## the transition state in the aqueous cleavage of the Ti-O bond of Ti(OH)3-OTi(OH)3 (a cluster model of TiO2) by acid hydrolysis with H3O⁺, 3 further explicit waters, etchant at 1 mol/L, hydrolysis; at this point: Ti-O breaks
B3LYP-D4/C-PCM results
Ti-O distance (bond to the leaving group): 2.957 Å
magnitude of the imaginary frequency: 84 cm-1

## isolated system of one neutral aluminum atom and one neutral palladium atom, lowest electronic state found, interaction energy divided by the bare nuclear Coulomb repulsion
scalar-relativistic r2SCAN results
remark: not checked against measurements
screening function (1.8 Å apart): -0.000323
screening function (2 Å apart): -0.000688

## gaseous ReCl2
PBE0-D3(BJ) results
Re-Cl distance (centre to ligand): 2.277 Å
intrinsic atomic orbital charge on the central Re: 0.94 e
Bader charge on the central Re: 1.17 e

## wurtzite GaN doped with Si (6.25% of cation sites), charge-compensated by cation vacancies (2.08% of cation sites), zero stress, single Ga44Si3N48 SQS, monodomain state
DFT (PBEsol) results
remark: the same calculation in r2SCAN+rVV10 missed its lab check
piezoelectric constant d33: 2.8 pm/V
piezoelectric constant d31: -1.4 pm/V
piezoelectric constant d15: -3.3 pm/V
piezoelectric constant d33,f of a clamped film (along c): 2.10 pm/V

## bare W(110), O atom (in C8H10O2Ru; bonded to C, and to 2 W of the surface) of the adsorbed product of the step Ru(dmbd)(CO)3 → Ru(dmbd)(CO)2* + CO* (dmbd = 2,3-dimethylbutadiene), coverage 0.88 per nm²
r2SCAN+rVV10 results
remark: the product may have lower forms
bond length O-C: 1.36 Å
shortest bond length O-W (to the surface): 2.15 Å
longest bond length O-W (to the surface): 2.24 Å
height above the adsorbate-free surface's top heavy atom: 1.7 Å

## Sc-doped rutile TiO2 with 2 Sc replacing Ti and 1 O vacancy per 8 formula units, lowest arrangement found, (110) film clamped to the lattice of IrO2, space group Imm2, the ideal rutile cell's axes a ≤ b, single domain at 0 K and fixed strain
r2SCAN+rVV10 with PBEsol's Born charges and ε∞ results
remark: this method missed its lab check; for one orientation of the dopants; undoped rutile TiO2 comes out much too soft
mean static permittivity: 37.8
static permittivity normal to the film: 18.8
static permittivity along a: 29.6
static permittivity along b: 29.6
static permittivity along c: 54.2

## B interstitial at the (011) twin boundary of C54-type TiSi2, 1 solute atom per 1.13 nm², axes chosen with a < b < c
DFT (PBEsol) results
remark: not checked against measurements; the fracture surfaces are metastable
Rice-Wang change in the work of separation per solute atom (negative if embrittling) (solute at its most stable site on either fracture surface): -0.93 eV

## the reaction HfHNCl* → HfNCl* + H* on Hf/N-terminated HfN(100)
rev-vdW-DF2 results
remark: this method puts whole depositions too far uphill; the program warned about an electronic state
reaction energy (each species adsorbed separately): 0.72 eV

## polar orthorhombic Hf0.5Zr0.5O2 (space group 29) with cation-site Ca at 3.12% and compensating O vacancies on 1.56% of the O sublattice, coherently strained (001) film, +2% biaxial, disorder represented by one Zr16Hf15CaO63 quasirandom cell, single ferroelectric domain, 1-axis long, 3-axis parallel to the fluorite-referenced polarization
DFT (PBEsol) results
remark: not checked against measurements
elastic constant C44: 77 GPa
elastic constant C55: 63 GPa
elastic constant C66: 94 GPa

## heavily lanthanum-doped β-Ga2O3 (C2/m) with dopants occupying 8.33% of the gallium sites (3.2×10²¹ atoms/cm³), periodic supercell, dopant charge state q = 0, site next to 6 O, undoped r2SCAN cell parameters, SOC not included
TASK on r2SCAN geometries results
remark: not checked against measurements
dopant scattering potential for electrons (rms matrix element times cell volume, between states 0.87 Å⁻¹ apart and 1.74 eV from the band edge): 42 eV Å³

## intermediate complex in the ligand exchange CoCl2 + AlH3 → CoHCl + AlH2Cl in the gas phase, quartet, with both the old and the new bonds
PBE0-D3(BJ)//ωB97X-D3(BJ) results
remark: not checked against measurements
enthalpy at 298 K relative to the separated reactants: -153.8 kJ/mol

## bare (100) face of TiN, reaction Ru(chd)(CO)3 → C9H7O3Ru* + H* (by C-H scission, on the surface's metal atoms; Ru(chd)(CO)3 = tricarbonyl(1,3-cyclohexadiene)ruthenium) at a full inhibitor layer of acetylacetone (enol) (bound by Hacac → C5H7O2* + ½ H2; 3.4 per nm²), less one molecule per cell,, 10 Pa gas pressure, 1.78 nm² cell
transition-state theory on optB88-vdW//r2SCAN+rVV10 results
remark: not checked against measurements; from a constrained structure, not a true saddle; its electronic state is in doubt; the final products' energy is unknown; with estimated vibrations
log10 of the net rate per site in s⁻¹, ignoring competing reactions (150 °C): -19.9
log10 of the net rate per site in s⁻¹, ignoring competing reactions (250 °C): -16.5
log10 of the net rate per site in s⁻¹, ignoring competing reactions (350 °C): -14.1

## amorphous InGaZnO4, O atom (bonded to 1 In, 1 Ga and 1 Zn; to 1 In, 1 Ga and 2 Zn without the defect; 3.19 Å from the defect) at an O vacancy holding one H (charge -1; as H on metal; the missing O was bonded to 1 Ga and 2 Zn; nearest metals Ga at 1.7 Å, Zn at 1.9 Å, Zn at 2.1 Å, Ga at 3.2 Å and Ga at 3.6 Å)
DFT (r2SCAN) results
remark: not checked against measurements; a learned potential made the glass; it may ionize in a larger cell; metals trap two of the electrons, and in HSE06 such forms are almost never as stable as charge +1; without the cell's charged background, about 0.2 eV higher per unit of positive charge; with the core hole its sign may differ
initial-state O 1s binding-energy shift (relative to its element's mean in the defect-free film): -0.44 eV
initial-state O 1s binding-energy shift (relative to the same atom without the defect): -0.22 eV

## CCHCHCC(C)O(a) → CHCHCC(C)O(a) + C(a) on the iridium (211) surface
r2SCAN+rVV10//rev-vdW-DF2 results
remark: not checked against measurements
reaction energy (each species adsorbed separately): -0.01 eV

## amorphous 3:1:1 indium-gallium-zinc oxide, O atom (bonded to 3 In at 2.09 to 2.14 Å), non-defective cell, melt-quench realization 4
HSE06 on r2SCAN geometries results
remark: such values missed their lab check; a learned potential made the glass
quadrupole coupling C_Q of ¹⁷O: 5.93 MHz

## loss of one H atom from adsorbed CH3O to the Ru(0001) surface, leaving HCHO* and H*
optB88-vdW//rev-vdW-DF2 results
remark: the same calculation in rev-vdW-DF2 missed its lab check
activation barrier from the adsorbed reactant: 0.79 eV

## gas-phase reaction In(hmds)3 → In(hmds)2 + hmds, hmds: bis(trimethylsilyl)amido
r2SCAN-D4//PBE0-D3(BJ) results
remark: not checked against measurements
bond dissociation enthalpy at 298 K: 314.0 kJ/mol

## rutile TiO2 with 2 La for Ti and 2 Cl for O in 8 formula units, lowest arrangement found, stress-free, space group P1, the ideal rutile cell's axes a ≤ b
DFT (LDA) results
remark: not checked against measurements; the rutile cell is probably only metastable; the rutile cell is partly reconstructed
lattice constant a: 5.133 Å
lattice constant b: 5.144 Å
lattice constant c: 3.123 Å
volume per formula unit: 39.82 Å³
largest deviation of a cell angle from 90°: 14.3 degrees

## clean Si(100)-p(2×2) surface with asymmetric dimers, surface Si atom (bonded to 3 Si, and to Si of the adsorbate; 0.3 Å below the adsorbate-free surface's top heavy atom) beside reacted SiH2Cl2 (split into ClH2Si (on Si) and Cl (on Si)), surface coverage 0.85 nm⁻²
r2SCAN ΔSCF on r2SCAN+rVV10 geometries results
remark: its lab check passed, but had no case like this; other products may be lower
core-level Si 2p3/2 binding energy (from the vacuum level of the adsorbate-free surface, calibrated to one measured line): 104.42 eV
core-level Si 2p3/2 binding-energy shift (relative to the substrate's own line): 0.17 eV
initial-state part of the Si 2p3/2 shift (relative to the substrate's own line): 0.06 eV
final-state (screening) part of the Si 2p3/2 shift (relative to the substrate's own line): 0.11 eV

## gaseous BH2(CF3), name: (trifluoromethyl)borane
PBE0-D3(BJ)//ωB97X-D3(BJ) results
vertical ionization energy: 12.70 eV
adiabatic ionization energy: 11.39 eV

## gas-phase reaction Mg(acac)2(NMe3) → Mg(acac)2 + NMe3, acac: acetylacetonato
ωB97M(2)//PBE0-D3(BJ) results
remark: not checked against measurements
bond dissociation enthalpy at 298 K: 68.5 kJ/mol

## a-Al2O3 with a surface OH coverage of 7.2 per nm², reaction Mo(C6H6)2 → Mo(C6H6)* + C6H6 at a full inhibitor layer of aniline (bound by aniline + OH* → C6H6N* + H2O; 4.5 per nm²), 1.11 nm² periodic slab model
HSE06-D3(BJ)//r2SCAN+rVV10 results
remark: not checked against measurements; a structure isn't fully relaxed; a surface atom is drawn up, over an unknown barrier; from a constrained structure, not a true saddle; one patch of a glass that a learned potential made; the slab has a lower form
transition-state energy (relative to the separated reactants): 9.31 eV
activation barrier (from the adsorbed state): 9.93 eV
shift of the transition-state energy by the inhibitor (inhibited less uninhibited surface, each at its best site): 8.50 eV

## the gas-phase reaction BEt → B + Et
CCSD(T)//PBE0-D3(BJ) results
remark: not checked against measurements
bond dissociation enthalpy at 298 K: 357.8 kJ/mol

## c-In2O3, substitutional S impurity at the O site, charge +3, spin 1/2, about C1 symmetry, nucleus: O with 4 In at 2.07 to 2.31 Å, 3.26 Å from the atom with the most spin
hybrid DFT (HSE06) results
remark: this charge is never the stable one
principal ¹⁷O hyperfine value (smallest in size): 3.85 MHz
principal ¹⁷O hyperfine value (middle in size): 4.00 MHz
principal ¹⁷O hyperfine value (largest in size): -25.1 MHz
core-polarization part of the isotropic ¹⁷O hyperfine coupling: 8.48 MHz